| crystal | case | functional | remark | formation energy at the electrode's Fermi level (against hcp Ti) [eV] |
|---|---|---|---|---|
| Ti vacancy in a stack of monoclinic HfO2(010) between TiN(001) electrodes | in the electrode's outer plane at interface 1, at a site bonded to 5 N + 1 O, 9.4×10¹³ per cm² | PBEsol | one site in one model; not checked against measurements | 4.72 |